Calculated properties

With HSE06 on r²SCAN geometries, we obtain for an O atom (bonded to 1 In and 2 Zn at 1.87 to 2.01 Å) in amorphous In-Zn-O with In:Zn = 1:3 (defect-free, quenched sample 1) (remark: such values missed their lab check; a learned potential made the glass) a ¹⁷O C_Q of 5.42 MHz.
Calculations on an O atom (bonded to 1 In, 1 Ga and 2 Zn at 1.90 to 2.18 Å) in amorphous InGaZnO4 with a low mass density of 5.53 g cm⁻³ (defect-free, quenched sample 7) with LAK on r²SCAN geometries (remark: such values missed their lab check; a learned potential made the glass; the sign means little, as η is near 1) yield a ¹⁷O C_Q of -1.81 MHz.
With r²SCAN with semicore states, we obtain for an O atom (bonded to 1 In and 2 Zn at 1.87 to 2.09 Å) in amorphous In-Ga-Zn-O (In:Ga:Zn = 1:3:2) (defect-free, quenched sample 5) (remark: such values missed their lab check; a learned potential made the glass) a ¹⁷O C_Q of 4.49 MHz.
Calculations on an O atom (bonded to 2 In and 2 Zn; 2.64 Å from the defect) at an O vacancy holding two H (charge 0; as two H on metals; the missing O was bonded to 3 In and 1 Zn; nearest metals Zn at 1.9 Å, In at 2.1 Å, In at 2.2 Å, In at 2.7 Å and Zn at 3.2 Å) in amorphous In-Zn oxide (In:Zn = 1:1) with HSE06 on r²SCAN geometries (remark: such values missed their lab check; a learned potential made the glass) yield a ¹⁷O C_Q of 2.01 MHz.
With r2SCAN, we obtain for an O atom (bonded to 2 In and 2 Zn; 3.66 Å from the defect) at an O vacancy (charge 0; the missing O was bonded to 3 In and 1 Zn; nearest metals In at 1.8 Å, Zn at 1.8 Å, In at 2.2 Å, In at 2.9 Å and Zn at 3.7 Å) in amorphous In-Ga-Zn oxide (In:Ga:Zn = 1:1:2) (remark: such values missed their lab check; a learned potential made the glass) a ¹⁷O C_Q of 2.13 MHz and a quadrupolar asymmetry of 0.79.
Calculations on an O atom (bonded to 2 In and 1 Ga at 1.86 to 2.22 Å) in amorphous In-Ga-Zn oxide (In:Ga:Zn = 3:1:2) (defect-free, quenched sample 2) with HSE06 on r²SCAN geometries (remark: such values missed their lab check; a learned potential made the glass) yield a ¹⁷O C_Q of 4.77 MHz.
Calculations on an O atom (bonded to 1 Ga and 3 Zn; 3.18 Å from the defect) at interstitial H (charge -1; as a hydroxyl; nearest metals Ga at 2.4 Å, Zn at 2.5 Å, Zn at 2.6 Å, Zn at 2.7 Å and Ga at 2.9 Å) in amorphous In-Ga-Zn oxide (In:Ga:Zn = 1:3:6) with HSE06 on r²SCAN geometries (remark: such values missed their lab check; a learned potential made the glass; metals trap two of the electrons, and in HSE06 such forms are almost never as stable as charge +1; includes a lasting rearrangement of the glass) yield a ¹⁷O C_Q of 3.57 MHz.
Calculations on an O atom (bonded to 1 In and 3 Zn at 1.98 to 2.08 Å) in amorphous In-Ga-Zn-O (In:Ga:Zn = 4:2:3) (defect-free, quenched sample 2) with r²SCAN with semicore states (remark: such values missed their lab check; a learned potential made the glass; the sign means little, as η is near 1) yield a ¹⁷O C_Q of 2.26 MHz.
With LAK on r²SCAN geometries, we obtain for an O atom (bonded to 3 In; 3.06 Å from the defect) at interstitial H (charge +1; as a hydroxyl; nearest metals In at 2.5 Å, In at 2.5 Å, In at 3.0 Å, In at 3.0 Å and In at 3.0 Å) in amorphous In-Ga-Zn oxide (In:Ga:Zn = 5:1:3) (remark: such values missed their lab check; a learned potential made the glass) a ¹⁷O C_Q of 5.79 MHz.
Calculations on an O atom (bonded to 4 In; 3.05 Å from the defect) at an O vacancy holding two H (charge +2; as one H on metal and a hydroxyl; the missing O was bonded to 4 In; nearest metals In at 2.1 Å, In at 2.5 Å, In at 2.8 Å, In at 2.9 Å and In at 3.5 Å) in In2O3 in the amorphous state with LAK on r²SCAN geometries (remark: such values missed their lab check; a learned potential made the glass) yield a ¹⁷O C_Q of 1.57 MHz.
Calculations on an O atom (bonded to 3 Ga; 2.73 Å from the defect) at an O vacancy holding one H (charge -1; as H on metal; the missing O was bonded to 3 Ga; nearest metals Ga at 1.6 Å, Ga at 1.6 Å, Ga at 2.1 Å, Ga at 3.3 Å and Ga at 3.4 Å) in Ga2O3 in the amorphous state with r2SCAN (remark: such values missed their lab check; a learned potential made the glass; metals trap two of the electrons, and in HSE06 such forms are almost never as stable as charge +1) yield a ¹⁷O C_Q of 5.54 MHz and a quadrupolar asymmetry of 0.19.
With r2SCAN, we obtain for an O atom (bonded to 1 In, 1 Ga and 1 Zn; 2.79 Å from the defect) at interstitial H (charge -1; as a hydroxyl; nearest metals Ga at 2.4 Å, In at 2.6 Å, In at 2.6 Å, In at 2.6 Å and In at 2.9 Å) in amorphous In-Ga-Zn-O (In:Ga:Zn = 2:2:1) (remark: such values missed their lab check; a learned potential made the glass; it may ionize in a larger cell; metals trap two of the electrons, and in HSE06 such forms are almost never as stable as charge +1) a ¹⁷O C_Q of 5.60 MHz and a quadrupolar asymmetry of 0.19.
With r2SCAN, we obtain for an O atom (bonded to 1 Ga and 3 Zn; 2.60 Å from the defect) at interstitial H (charge -1; as a hydroxyl; nearest metals Zn at 2.5 Å, In at 2.6 Å, In at 2.6 Å, Ga at 2.7 Å and Zn at 2.9 Å) in amorphous In-Ga-Zn oxide (In:Ga:Zn = 5:1:6) (remark: such values missed their lab check; a learned potential made the glass; it may ionize in a larger cell; metals trap two of the electrons, and in HSE06 such forms are almost never as stable as charge +1) a ¹⁷O C_Q of -2.68 MHz and a quadrupolar asymmetry of 0.33.
Calculations on an O atom (bonded to 1 In and 2 Ga; 3.03 Å from the defect) at an O vacancy holding one H (charge +1; as H on metal; the missing O was bonded to 3 In and 1 Ga; nearest metals Ga at 1.8 Å, In at 2.3 Å, In at 2.4 Å, Ga at 3.2 Å and In at 3.3 Å) in amorphous In-Ga-O with In:Ga = 1:1 with HSE06 on r²SCAN geometries (remark: such values missed their lab check; a learned potential made the glass) yield a ¹⁷O C_Q of 6.04 MHz.
With r2SCAN, we obtain for an O atom (bonded to 4 Zn at 1.89 to 2.10 Å) in amorphous Ga-Zn-O with Ga:Zn = 1:5 (defect-free, quenched sample 1) (remark: such values missed their lab check; a learned potential made the glass; the sign means little, as η is near 1) a ¹⁷O C_Q of -2.51 MHz and a quadrupolar asymmetry of 0.98.
Calculations on an O atom (bonded to 2 In, 1 Ga and 1 Zn; 2.83 Å from the defect) at an O vacancy (charge 0; the missing O was bonded to 2 In and 2 Ga; nearest metals Ga at 1.5 Å, Ga at 1.7 Å, In at 2.3 Å, In at 2.4 Å and Ga at 3.4 Å) in amorphous In-Ga-Zn-O (In:Ga:Zn = 4:1:1) with LAK on r²SCAN geometries (remark: such values missed their lab check; a learned potential made the glass; the structure isn't a minimum in HSE06) yield a ¹⁷O C_Q of -1.76 MHz.
Calculations on an O atom (bonded to 1 Ga and 3 Zn at 1.87 to 2.47 Å) in amorphous Ga-Zn-O with Ga:Zn = 1:2 (defect-free, quenched sample 2) with HSE06 on r²SCAN geometries (remark: such values missed their lab check; a learned potential made the glass) yield a ¹⁷O C_Q of -3.67 MHz.
Calculations on an O atom (bonded to 3 In at 2.02 to 2.13 Å) in amorphous In-Ga-Zn-O (In:Ga:Zn = 10:1:1) (defect-free, quenched sample 2) with LAK on r²SCAN geometries (remark: such values missed their lab check; a learned potential made the glass) yield a ¹⁷O C_Q of 4.20 MHz.
Calculations on an O atom (bonded to 3 In and 1 Zn; 3.36 Å from the defect) at an O vacancy (charge +2; the missing O was bonded to 3 In and 1 Zn; nearest metals In at 2.4 Å, Zn at 2.5 Å, In at 2.6 Å, In at 2.6 Å and In at 3.4 Å) in amorphous In-Ga-Zn-O (In:Ga:Zn = 2:1:1) with LAK on r²SCAN geometries (remark: such values missed their lab check; a learned potential made the glass) yield a ¹⁷O C_Q of -2.77 MHz.
With r2SCAN, we obtain for an O atom (neighbours Ga at 1.82 Å (which has 4 O), Ga at 1.93 Å (6 O), Ga at 1.98 Å (4 O); 2.76 Å from the defect) at interstitial H (charge -1; as H on metal; nearest metals Ga at 1.7 Å, In at 2.0 Å, Ga at 3.1 Å, Ga at 3.2 Å and Ga at 3.2 Å) in amorphous In-Ga-O with In:Ga = 1:5 (remark: such values missed their lab check; a learned potential made the glass; usually not the lowest form at this charge; includes a lasting rearrangement of the glass) a ¹⁷O C_Q of 4.85 MHz and a quadrupolar asymmetry of 0.29.
With r2SCAN, we obtain for an O atom (bonded to 1 In and 2 Zn; 3.91 Å from the defect) at interstitial H (charge -1; as a hydroxyl; nearest metals Zn at 2.3 Å, In at 2.6 Å, Ga at 2.7 Å, In at 2.8 Å and Ga at 2.8 Å) in amorphous In-Ga-Zn oxide (In:Ga:Zn = 1:1:4) (remark: such values missed their lab check; a learned potential made the glass; it may ionize in a larger cell; metals trap two of the electrons, and in HSE06 such forms are almost never as stable as charge +1) a ¹⁷O C_Q of 4.92 MHz and a quadrupolar asymmetry of 0.28.
With r2SCAN, we obtain for an O atom (bonded to 2 In and 1 Ga; 3.63 Å from the defect) at interstitial H (charge +1; as a hydroxyl; nearest metals In at 2.5 Å, In at 2.7 Å, In at 2.7 Å, Ga at 2.8 Å and Ga at 2.9 Å) in amorphous In-Ga oxide (In:Ga = 3:1) (remark: such values missed their lab check; a learned potential made the glass; includes a lasting rearrangement of the glass) a ¹⁷O C_Q of 4.71 MHz and a quadrupolar asymmetry of 0.09.
Calculations on an O atom (bonded to 3 In; 3.32 Å from the defect) at an O vacancy (charge 0; the missing O was bonded to 2 In, 1 Ga and 1 Zn; nearest metals Ga at 1.6 Å, In at 1.7 Å, Zn at 2.1 Å, In at 2.5 Å and In at 3.5 Å) in amorphous In-Ga-Zn oxide (In:Ga:Zn = 2:3:1) with LAK on r²SCAN geometries (remark: such values missed their lab check; a learned potential made the glass) yield a ¹⁷O C_Q of -4.49 MHz.
With LAK on r²SCAN geometries, we obtain for an O atom (bonded to 2 In and 2 Zn; 3.20 Å from the defect) at an O vacancy (charge +2; the missing O was bonded to 2 Ga and 1 Zn; nearest metals Zn at 2.1 Å, Ga at 2.3 Å, Ga at 2.8 Å, Zn at 3.1 Å and In at 3.1 Å) in amorphous In-Ga-Zn-O (In:Ga:Zn = 2:1:2) (remark: such values missed their lab check; a learned potential made the glass) a ¹⁷O C_Q of -2.86 MHz.
With LAK on r²SCAN geometries, we obtain for an O atom (bonded to 1 In and 3 Zn; 2.73 Å from the defect) at interstitial H (charge -1; as H on metal; nearest metals Zn at 1.6 Å, Zn at 1.7 Å, Zn at 2.7 Å, Zn at 2.7 Å and Zn at 2.8 Å) in amorphous In-Zn-O with In:Zn = 1:5 (remark: such values missed their lab check; a learned potential made the glass; usually not the lowest form at this charge) a ¹⁷O C_Q of -1.59 MHz.